Computed values

Formula, Symmetry, System, Theory, Remark, Result, measured
LiAgFe2S4, Pc, -, r2SCAN, -, net magnetization 0.00 Bohr magnetons per atom, -
Pd₅Si₃, "Pnma, no. 62", no spin, r2SCAN, -, volume per atom 14.3 Å^3/atom, -
LaBiO2, P63/mmc, no spin, r2SCAN+rVV10, -, theoretical density 7.54 g/cc; E_coh 5.60 eV per atom; density of states at the Fermi energy 0.142 per eV per atom, -
Mg₂VSe₄F, "Pm, no. 6", -, r2SCAN+rVV10, -, volume per atom 19.6 Å^3/atom, -
Mg3VO4, P4/mmm, -, r2SCAN+U, -, spin-spiral energy gain over the lowest collinear state 0.0 meV per magnetic atom; departure from collinearity between the closest mutually rotated neighbouring moments in the spiral 0.00 degrees; twist rate of the spin spiral 0 ° per nm, -
Co₃(AsO₄)₂, "R3̄m, no. 166", -, r2SCAN+U, -, theoretical density 5.37 g/cc; energy relative to the most stable decomposition products 29 meV per atom, "Co3(AsO4)2 (P21/c): density = 5.2 g/cm³ (single crystal, X-ray density, X-ray diffraction)"
chalcopyrite AgGaSe2, I-42d, -, r2SCAN, -, elastic shear modulus 17 GPa; elastic modulus 47 GPa, -
CuV₈O₂₀, "Amm2, no. 38", -, r2SCAN, -, theoretical density 3.62 g/cc; E_coh 5.77 eV per atom; density of states at the Fermi energy 0.169 per eV per atom, -
Nb₈Si, "Immm, no. 71", -, r2SCAN, -, volume per atom 17.6 Å^3/atom, -
Co₂In₂Si₃, "P4/nmm, no. 129", -, r2SCAN, -, volume per atom 16.0 Å^3/atom, -
PaNiAg₄, "P2/m, no. 10", -, r2SCAN, the magnetic order is undecided, "highest magnetic moment on any atom 0.43 Bohr magnetons; saturation magnetisation μ_0M_s 0.01 T; magnitude of the spin polarisation of the Fermi-level density of states 4 %; lowest energy among non-FM spin configurations, referenced to FM 0.0 meV per magnetic atom", -
BN, "R3m, no. 160", -, G₀W₀@r2SCAN, -, computed smallest direct gap from G0W0 with spin-orbit coupling 10.35 eV; computed offset of the smallest direct gap above the band gap in G0W0 with SOC 2.32 eV, -
(0 1 1)-oriented WSi₂ surface, "Pnma, no. 62", -, r2SCAN, -, work function 4.90 eV, WSi2 (I4/mmm): work function = 4.7 eV (300 K)
(1 1 0)-oriented perovskite BiCu₃Fe₄O₁₂ surface, -, -, r2SCAN+U, may be polar, surface energy γ 1.20 J/m^2, -
VSi, "P2₁/m, no. 11", -, r2SCAN, -, formation energy -0.26 eV per atom, -
MnCo₂Ir, "Pmmm, no. 47", -, r2SCAN, -, formation energy -0.21 eV per atom, -
KTl2ScF6, Fm-3m, -, HSE06, -, computed VBM–CBM gap 5.99 eV, -
SnVF₄, "C2/m, no. 12", -, r2SCAN+U+rVV10, the magnetic order is undecided, net magnetization 0.38 Bohr magnetons per atom, -
B1 RbF, -, -, r2SCAN+rVV10, -, formation energy -2.92 eV per atom, formation enthalpy = -549 kJ/mol (298 K)
Mn₂CrWO₆, "P1, no. 1", -, r2SCAN+U, the magnetic order is undecided, "highest magnetic moment on any atom 4.11 Bohr magnetons; saturation magnetisation μ_0M_s 0.62 T; lowest energy among non-FM spin configurations, referenced to FM -36 meV per magnetic atom", -
NiCoV₂O₇, "Cc, no. 9", -, r2SCAN+U, -, largest altermagnetic splitting between spin-up and spin-down bands 0.20 eV; avg. altermagnetic splitting ΔE_avg 0.028 eV; energy of the lowest non-altermagnetic order relative to the lowest altermagnetic order 1.1 meV per magnetic atom, -
Ge3S5, C2/c, -, r2SCAN+rVV10, -, theoretical density 3.21 g/cc; energy relative to the most stable decomposition products 23 meV per atom; E_coh 3.80 eV per atom, -
CrTh2N3, Immm, -, PBEsol, -, bulk modulus B_0 208 GPa, -
CuMoO₃, "P1̄, no. 2", -, r2SCAN, -, "highest magnetic moment on any atom 0.48 Bohr magnetons; saturation magnetisation μ_0M_s 0.00 T; lowest energy among non-FM spin configurations, referenced to FM -14 meV per magnetic atom", -
Cu₆ZnO₈, "Fm3̄m, no. 225", -, r2SCAN, -, elastic shear modulus 36 GPa; elastic modulus 99 GPa, -
Fe₂PdS₄, "P2₁/c, no. 14", -, HSE06+D3, -, computed VBM–CBM gap 1.96 eV, -
NbW₂CoB₃, "Cmcm, no. 63", -, r2SCAN, -, volume per atom 10.5 Å^3/atom, -
Fe₃InO₆, "Pc, no. 7", -, r2SCAN, -, net magnetization 0.00 Bohr magnetons per atom, -
(101̄2)-oriented Ti₂Cr₂GaC₃ surface, "P6₃/mmc, no. 194", -, r2SCAN, -, surface energy γ 2.15 J/m^2, -
Sr₅O₃, "Pmmn, no. 59", -, r2SCAN, -, theoretical density 3.89 g/cc; energy relative to the most stable decomposition products 55 meV per atom; E_coh 4.36 eV per atom; density of states at the Fermi energy 0.23 per eV per atom, -
MgTa2N4, P41212, -, r2SCAN, -, formation energy -1.27 eV per atom, -
Li₂BeF₄, "Fd3̄m, no. 227", -, "r2SCAN+rVV10, quasi-harmonic to first order", -, average linear CTE at 300 K (r2SCAN) 22.1 ppm/°C; r2SCAN Grüneisen parameter γ at 300 K 1.48; r2SCAN thermal pressure coefficient at 300 K 5.51 MPa/K, -